We ran B3LYP-D4/C-PCM on aqueous Si(OH)2-Ge on an edge of a ten-atom cage cut from silicon and capped with H, as on a (100) face, with Si elsewhere (before any attack on the bond shown by the dash) and found that its length of the Si–Ge bond to the leaving group is 2.400 Å.
We ran r2SCAN with HSE06 band edges on Rh on Ti's site in tetragonal PbTiO3 (space group P4mm) (in the growth that favours it most, with chemical potentials relative to the elements of -0.62 eV for Rh and -7.84 eV for Ti) (remark: not checked against measurements) and found that its defect formation energy of the +2 charge state for EF at the valence band edge is 0.51 eV, its defect formation energy of the +1 charge state for EF at the valence band edge is 0.68 eV, its defect formation energy of the 0 charge state for EF at the valence band edge is 1.29 eV, its defect formation energy of the -1 charge state for EF at the valence band edge is 2.21 eV and its defect formation energy at mid-gap is 0.69 eV.
When the V_N–S complex in tetragonal TiAlN2 (space group I4_1/amd, No. 141) (S next to 3 Al and 3 Ti and 2 N) is calculated with PBEsol on rescaled r2SCAN geometries (remark: not checked against measurements; the small cell strains the interstitial, raising its energy), the interstitial S–vacancy binding energy without zero-point correction (positive = attractive) is 6.03 eV and the vacancy trap binding energy for the sulfur interstitial (attraction positive, r2SCAN ZPVE included) is 6.03 eV.
When the reaction Ir(EtCp)(chd)* → Ir(EtCp)* + chd* on Ir(211) precovered with 7.7 CO per nm² (1.82 nm² cell, chd: 1,3-cyclohexadiene) is calculated with optB88-vdW//rev-vdW-DF2 (remark: the same calculation in rev-vdW-DF2 missed its lab check on clean surfaces' barriers; the barrier may be far too high, as the path may not begin at the reactant's lowest pose; the saddle has no imaginary mode on a rigid slab), the ETS relative to the gas-phase reactant is -0.79 eV.
We ran r2SCAN on an In atom (with a share of the trapped electrons; neighbours O at 2.09, 2.14, 2.14 and 2.28 Å; nearest metal In at 3.08 Å; 1.81 Å from the defect) at an O vacancy with one H 3.8 Å away (charge -1; as H on metal; the missing O was bonded to 3 In; the metals nearest to the vacant site are In at 1.8 Å, In at 1.9 Å, In at 2.2 Å, In at 3.5 Å and In at 3.5 Å) in amorphous In2O3 (remark: a learned potential made the glass; it may ionize in a larger cell; metals trap two of the electrons, and in HSE06 such forms are almost never as stable as charge +1) and found that its Δns in the atomic sphere relative to the same atom without the defect is 0.05.
We ran rev-vdW-DF2 on the reaction Ti(C6H6)2* → Ti(cyclo[CCHCHCHCHCH])(C6H6)* + H* on Si/Ti-terminated C54-TiSi2(131) (axes a < b < c) (remark: this method puts whole depositions too far uphill) and found that its reaction energy E_rxn, non-interacting separate adsorbates is -1.54 eV.
When the reaction MoO2(acac)2(g) + 4/3 BH3(g) → Mo(s) + 4/3 BH2OC(CH3)(CHC(CH3)(O))(g) + 10/3 CO(g) + 3 H2(g) (acac: acetylacetonate) is calculated with CCSD(T) with measured sublimation enthalpies, the ΔH_rxn(298 K) is 1.13 eV.
When the reaction O-GeCl3* + Sb(SiMe3)3 → O-GeCl2(Sb(SiMe3)2)* + SiMe3Cl (ligand swap with a co-reactant; following O-H* + GeCl4 → O-GeCl3* + HCl; the grafted Ge is bonded to one O of the surface) on α-cristobalite SiO2(101) with 4.9 single silanols per nm² (1.63 nm² cell) is calculated with ωB97M-V//r2SCAN+rVV10 (remark: not checked against measurements; that state lies past the path's highest saddle), the pre-reaction adsorption energy, negative when bound is -0.93 eV.
When the reaction N2H4* → NH2NH* + H* on Ru(10-15) precovered with 1.8 (Cp) per nm² (1.69 nm² cell) is calculated with harmonic transition-state theory on optB88-vdW//rev-vdW-DF2 (remark: the same calculation in rev-vdW-DF2 missed its lab check on clean surfaces' barriers; any barrier to entering the layer is left out), the log10 of the unblocked reaction probability per gas-surface encounter at 300 °C (no blocking by the layer) is 0.0.
When the reaction Sc* + 3 F* + 3 HNMe2(g) → Sc vacancy + Sc(NMe2)3(g) + 3 HF(g) at a top Sc atom (originally bonded to 6 F) on ScF3(100) at its sixfold site (1.62 nm² cell) is calculated with ωB97M-V//r2SCAN+rVV10 (remark: r2SCAN+rVV10 missed its lab check on which materials etch; includes a rearrangement of the surface; the vacancy's form may be peculiar to r2SCAN+rVV10), the total reaction energy per atom removed is 8.72 eV.
When Ce-doped antipolar orthorhombic Pbca ZrO2 with 6.25% of the cation sites occupied by Ce (clamped to the polar phase's (111) plane at +1% biaxial strain, in its own lowest orientation, one quasi-random Zr30Ce2O64 cell) is calculated with r2SCAN+rVV10, the mean net Bader charge of Ce is 2.42 e, the mean net Bader charge of Zr is 2.69 e and the mean net Bader charge of O is -1.34 e.
When the C_O-W_Hf complex in HfZrO4 (space group Pc, No. 7) (polar orthorhombic phase, Hf and Zr in alternate (001) planes, charge -1, spin 1/2, on the O site with 1 Hf and 2 Zr at a mean 2.11 Å, about C1 symmetry, nucleus: O with 1 Hf at 2.04 Å, 1 W at 2.09 Å and 1 Zr at 2.11 Å, 2.09 Å from the atom with the most spin) is calculated with r2SCAN on HSE06 geometries (remark: in a test radical the isotropic part was over 25% off the all-electron value), the isotropic part of the ¹⁷O hyperfine tensor is -7.00 MHz and the anisotropic ¹⁷O hyperfine coupling constant b (A∥ = a + 2b) is -5.03 MHz.
We ran HSE06 on r2SCAN geometries on Ge interstitial in a-TiO2 (Fermi level at mid-gap) (remark: not checked against measurements; a learned potential made the glass) and found that its energetically favoured charge state is 4 e.
We ran HSE06-D3//r2SCAN+rVV10 on Zr(NEtMe)4 adsorbed on bare InP(110) (coverage 0.51 per nm², intact) (remark: the same calculation in r2SCAN+rVV10 missed its lab check) and found that its energy of adsorption, negative when adsorption is favorable is -2.42 eV.
When a freestanding 1.19-nm-thick (111)-oriented thin film of cubic Au (space group Fm-3m, No. 225) (5 atomic layers, with 6.8 N atoms/nm² adsorbed in an ordered layer on the top face) is calculated with RPBE on rescaled r2SCAN geometries (remark: not checked against measurements), the adsorption energy per N atom relative to ½ N2 (negative = bound, no ZPE) is 2.92 eV.
When a V_As defect in the vicinity of the interface between HfO2 and the Ga-terminated (001) surface of GaAs (4.7 Å into the GaAs from interface 1, the upper cation-terminated (001) face of GaAs against HfO2, at a site bonded to 4 Ga, Fermi level at the VBM of GaAs, against grey As) is calculated with r2SCAN (remark: one site in one model; the defect moves or rebonds away from this site; not checked against measurements), the formation energy for a defect charge of -3 is 5.56 eV.